Calculated properties

Calculations on a neutral Sc vacancy (site 3 of 3) in Sc5Ag4In (P4/mmm) (40-atom cell) with r2SCAN (remark: doubtful: the result may have an error that comes from the set-up or the analysis) yield an average outward displacement of the defect's nearest neighbors of -0.054 Å.
With r2SCAN, we obtain for a neutral vacant Cd site (Va_Cd) (site 1 of 7) in rhombohedral Cd7Se2Te5 (R3m) (calculated in a cell of 42 atoms) an average outward displacement of the defect's nearest neighbors of -0.258 Å and a largest displacement magnitude among host-lattice atoms of 0.285 Å.
Calculations on a neutral Ge vacancy in BaAuAgGe2 (I-4m2) (25-atom cell) with r2SCAN yield an average outward displacement of the defect's nearest neighbors of 0.385 Å and a largest displacement magnitude among host-lattice atoms of 0.485 Å.
Calculations on a neutral As vacancy (site 4 of 4) in Al3As2Sb (Pm) (48-atom cell) with r2SCAN yield an average outward displacement of the defect's nearest neighbors of -0.129 Å and a largest displacement magnitude among host-lattice atoms of 0.745 Å.
With r2SCAN, we obtain for a neutral vacant Cs site (Va_Cs) (site 1 of 2) in rhombohedral Cs3RhF6 (R-3) (calculated in a cell of 30 atoms) an average outward displacement of the defect's nearest neighbors of 0.005 Å and a largest displacement magnitude among host-lattice atoms of 0.620 Å.
Calculations on a neutral vacant Si site (Va_Si) (site 3 of 6) in rhombohedral GeSi6 (R-3m) (calculated in a cell of 42 atoms) with r2SCAN (remark: doubtful: a label or description may not fit the structure that was computed) yield an average outward displacement of the defect's nearest neighbors of -0.570 Å and a largest displacement magnitude among host-lattice atoms of 1.956 Å.
Calculations on a neutral Rh-on-La antisite in LaRhSn5 (P4/mmm) (28-atom cell) with r2SCAN yield an average outward displacement of the defect's nearest neighbors of -0.049 Å and a largest displacement magnitude among host-lattice atoms of 0.191 Å.
With PBEsol, we obtain for a neutral Si vacancy in Y2SiSe (P4/mmm) (32-atom cell) an average outward displacement of the defect's nearest neighbors of 0.075 Å and a largest displacement magnitude among host-lattice atoms of 0.103 Å.
Calculations on a neutral vacant Al site (Va_Al) in triclinic Sr2AlGeAs (P-1) (calculated in a cell of 30 atoms) with r2SCAN yield an average outward displacement of the defect's nearest neighbors of -0.665 Å and a largest displacement magnitude among host-lattice atoms of 1.843 Å.
Calculations on a neutral vacant Si site (Va_Si) in rhombohedral Mg2Pd3Si (R-3m) (calculated in a cell of 24 atoms) with r2SCAN yield an average outward displacement of the defect's nearest neighbors of 0.016 Å and a largest displacement magnitude among host-lattice atoms of 0.057 Å.
Calculations on a neutral vacant Bi site (Va_Bi) in cubic Cu3BiO4 (Pm-3n) (calculated in a cell of 32 atoms) with r2SCAN yield an average outward displacement of the defect's nearest neighbors of 0.050 Å and a largest displacement magnitude among host-lattice atoms of 0.091 Å.
Calculations on a neutral vacant Ba site (Va_Ba) in tetragonal BaZnIn3 (I4mm) (calculated in a cell of 25 atoms) with r2SCAN yield an average outward displacement of the defect's nearest neighbors of -0.034 Å and a largest displacement magnitude among host-lattice atoms of 0.091 Å.
With r2SCAN, we obtain for a neutral vacant Sb site (Va_Sb) (site 4 of 4) in triclinic In5Al2Sb7 (P1) (calculated in a cell of 28 atoms) an average outward displacement of the defect's nearest neighbors of -0.252 Å and a largest displacement magnitude among host-lattice atoms of 1.117 Å.
With r2SCAN, we obtain for a neutral Zn vacancy (site 4 of 5) in Sr2Zn7Al (P-4m2) (30-atom cell) an average outward displacement of the defect's nearest neighbors of -0.048 Å and a largest displacement magnitude among host-lattice atoms of 0.447 Å.
Calculations on a neutral vacant Ru site (Va_Ru) in cubic MgRuIrSn (F-43m) (calculated in a cell of 32 atoms) with r2SCAN yield an average outward displacement of the defect's nearest neighbors of -0.043 Å and a largest displacement magnitude among host-lattice atoms of 0.059 Å.
Calculations on a neutral vacant Ge site (Va_Ge) (next to 1 Ge, 2 Si and 1 Sn) in monoclinic SnGe2Si13 (Cm) (calculated in a cell of 32 atoms) with r2SCAN yield an average outward displacement of the defect's nearest neighbors of -0.261 Å and a largest displacement magnitude among host-lattice atoms of 0.832 Å.
With r2SCAN, we obtain for a neutral Au-on-Se antisite (Au_Se) in monoclinic AuTeSe (P2/c) (calculated in a cell of 24 atoms) an average outward displacement of the defect's nearest neighbors of 0.038 Å and a largest displacement magnitude among host-lattice atoms of 0.609 Å.
With PBEsol, we obtain for a neutral vacant O site (Va_O) (site 3 of 5) in monoclinic silver bismuth tungstate (C2/m) (calculated in a cell of 24 atoms) an average outward displacement of the defect's nearest neighbors of 0.124 Å and a largest displacement magnitude among host-lattice atoms of 0.830 Å.
With r2SCAN, we obtain for a neutral vacant W site (Va_W) (site 2 of 3) in monoclinic TaW3Mo3N7 (Cm) (calculated in a cell of 42 atoms) an average outward displacement of the defect's nearest neighbors of 0.076 Å and a largest displacement magnitude among host-lattice atoms of 0.148 Å.
With r2SCAN, we obtain for a neutral vacant Fe site (Va_Fe) in tetragonal FeAl3Si2 (I4cm) (calculated in a cell of 24 atoms) an average outward displacement of the defect's nearest neighbors of -0.013 Å and a largest displacement magnitude among host-lattice atoms of 0.319 Å.
With r2SCAN, we obtain for a neutral Ga-on-Sb antisite (Ga_Sb) in hexagonal Ti7Nb3Ga3Sb3 (P-62m) (calculated in a cell of 32 atoms) an average outward displacement of the defect's nearest neighbors of -0.095 Å and a largest displacement magnitude among host-lattice atoms of 0.174 Å.
Calculations on a neutral vacant Ba site (Va_Ba) (site 1 of 2) in trigonal Ba3Nb2TiO9 (P-3m1) (calculated in a cell of 30 atoms) with r2SCAN yield an average outward displacement of the defect's nearest neighbors of 0.019 Å and a largest displacement magnitude among host-lattice atoms of 0.207 Å.
Calculations on a neutral vacant Ni site (Va_Ni) (site 2 of 2) in orthorhombic CrRhNi2 (F222) (calculated in a cell of 32 atoms) with r2SCAN (remark: doubtful) yield an average outward displacement of the defect's nearest neighbors of -0.016 Å and a largest displacement magnitude among host-lattice atoms of 0.045 Å.
With PBEsol, we obtain for a neutral Tl-on-Mo antisite (Tl_Mo) (5-fold site) in triclinic TlMo2O2Cl7 (P-1) (calculated in a cell of 24 atoms) an average outward displacement of the defect's nearest neighbors of 0.435 Å and a largest displacement magnitude among host-lattice atoms of 1.149 Å.
Calculations on a neutral Se-on-S antisite (Se_S) (site 2 of 4) in triclinic Pb4S3Se (P-1) (calculated in a cell of 32 atoms) with r2SCAN yield an average outward displacement of the defect's nearest neighbors of 0.055 Å and a largest displacement magnitude among host-lattice atoms of 0.066 Å.
With r2SCAN, we obtain for a neutral vacant Cu site (Va_Cu) in tetragonal ZrCuAl2 (P4/mmm) (calculated in a cell of 32 atoms) an average outward displacement of the defect's nearest neighbors of 0.020 Å and a largest displacement magnitude among host-lattice atoms of 0.053 Å.
Calculations on a neutral Ti-on-Cr antisite (Ti_Cr) (site 1 of 2) in rhombohedral NiCr2TiO6 (R3) (calculated in a cell of 40 atoms) with r2SCAN yield an average outward displacement of the defect's nearest neighbors of -0.004 Å and a largest displacement magnitude among host-lattice atoms of 0.026 Å.
Calculations on a neutral Ag-on-Au antisite (Ag_Au) (site 4 of 5) in tetragonal PdAu12Ag3 (P4/mmm) (calculated in a cell of 32 atoms) with r2SCAN yield an average outward displacement of the defect's nearest neighbors of -0.001 Å and a largest displacement magnitude among host-lattice atoms of 0.016 Å.
With r2SCAN, we obtain for a neutral Al-on-Mo antisite (Al_Mo) (next to 9 Al and 3 Co) in triclinic Mo2CoAl9 (P1) (calculated in a cell of 36 atoms) an average outward displacement of the defect's nearest neighbors of -0.027 Å and a largest displacement magnitude among host-lattice atoms of 0.231 Å.
Calculations on a neutral Zr-on-Mg antisite (Zr_Mg) in cubic MgZrRhNi (F-43m) (calculated in a cell of 32 atoms) with r2SCAN yield an average outward displacement of the defect's nearest neighbors of -0.042 Å and a largest displacement magnitude among host-lattice atoms of 0.065 Å.
With r2SCAN, we obtain for a neutral vacant Zn site (Va_Zn) (site 2 of 3) in monoclinic MgZn3O4 (Cc) (calculated in a cell of 32 atoms) an average outward displacement of the defect's nearest neighbors of 0.204 Å and a largest displacement magnitude among host-lattice atoms of 0.224 Å.
Calculations on a neutral In vacancy (site 1 of 2) in In2GaAl3Sb6 (P3m1) (36-atom cell) with r2SCAN yield an average outward displacement of the defect's nearest neighbors of -0.412 Å and a largest displacement magnitude among host-lattice atoms of 0.488 Å.